{"compound": "zinc blende polymorph of Al0.75Sc0.25N with an anion-site As fraction of 2.08%", "system": "zero external stress, random alloy modelled by one Al36Sc12N47As SQS", "method": "r2SCAN+rVV10", "remark": "not checked against measurements", "energy relative to the wurtzite phase [meV per formula unit]": 100.8}
{"compound": "GaN in the flat-layer P6_3/mmc-type hexagonal structure (planarity imposed), with Li on 2.08% and Hf on 4.17% of cation sites", "system": "zero external stress, random alloy modelled by one Ga45Hf2LiN48 SQS", "method": "DFT-r2SCAN", "remark": "not checked against measurements", "energy relative to the wurtzite phase [meV per formula unit]": 420.2}
{"compound": "sphalerite-structure AlN:(Ca,Ge) with 4.17 at.% Ca and 4.17 at.% Ge relative to all cations", "system": "zero external stress, random alloy modelled by one Al44Ca2Ge2N48 SQS", "method": "HSE06 on r2SCAN+rVV10 geometries", "remark": "not checked against measurements", "energy relative to the wurtzite phase [meV per formula unit]": 66.4}
{"compound": "zinc blende Zn0.67Mg0.33O with Li on 8.33% of the cation sites and compensating vacancies on 4.17% of the O sites", "system": "stress-free, one quasi-random Zn28Mg16Li4O46 cell", "method": "HSE06 on r2SCAN+rVV10 geometries", "remark": "not checked against measurements", "energy relative to the wurtzite phase [meV per formula unit]": 39.9}
{"compound": "sphalerite-structure ZnO:(Na,Ga) with 8.33 at.% Na and 8.33 at.% Ga relative to all cations", "system": "zero external stress, random alloy modelled by one Zn40Na4Ga4O48 SQS", "method": "r2SCAN+rVV10", "remark": "not checked against measurements", "energy relative to the wurtzite phase [meV per formula unit]": 3.2}
{"compound": "AlN in the flat-layer P6_3/mmc-type hexagonal structure (planarity imposed), with Sr on 4.17% and Zr on 4.17% of cation sites", "system": "zero external stress, random alloy modelled by one Al44Sr2Zr2N48 SQS", "method": "r2SCAN+rVV10", "remark": "not checked against measurements", "energy relative to the wurtzite phase [meV per formula unit]": 237.6}
{"compound": "rock salt AlN with Li on 8.33% of the cation sites and Ti on 16.7% of the cation sites", "system": "stress-free, one quasi-random Al36Ti8Li4N48 cell", "method": "DFT-PBEsol", "remark": "the same calculation in r2SCAN+rVV10 missed its lab check", "energy relative to the wurtzite phase [meV per formula unit]": 33.5}
{"compound": "zinc blende Zn0.67Mg0.33O with Sr on 4.17% of the cation sites", "system": "stress-free, one quasi-random Zn30Mg16Sr2O48 cell", "method": "r2SCAN+rVV10", "remark": "not checked against measurements", "energy relative to the wurtzite phase [meV per formula unit]": 28.9}
{"compound": "zinc blende AlN doped with 8.33% Y on the cation sites", "system": "zero external stress, random alloy modelled by one Al44Y4N48 SQS", "method": "HSE06 on r2SCAN+rVV10 geometries", "remark": "not checked against measurements", "energy relative to the wurtzite phase [meV per formula unit]": 37.4}
{"compound": "Sr+Si co-substituted rocksalt GaN (cation-site fractions: 4.17% Sr, 4.17% Si)", "system": "zero external stress, random alloy modelled by one Ga44Sr2Si2N48 SQS", "method": "HSE06 on r2SCAN+rVV10 geometries", "remark": "the same calculation in r2SCAN+rVV10 missed its lab check", "energy relative to the wurtzite phase [meV per formula unit]": 909.0}
{"compound": "zinc blende ZnO doped with 16.7% Co on the cation sites", "system": "zero external stress, random alloy modelled by one Zn40Co8O48 SQS", "method": "r2SCAN+rVV10", "remark": "not checked against measurements; a structure has almost no gap, so the k-mesh may be too coarse; an electronic state is unsure", "energy relative to the wurtzite phase [meV per formula unit]": 15.0}
{"compound": "Mg+W co-substituted rocksalt AlN (cation-site fractions: 37.5% Mg, 12.5% W)", "system": "zero external stress, random alloy modelled by one Al24Mg18W6N48 SQS", "method": "DFT-PBEsol", "remark": "the same calculation in r2SCAN+rVV10 missed its lab check", "energy relative to the wurtzite phase [meV per formula unit]": -84.9}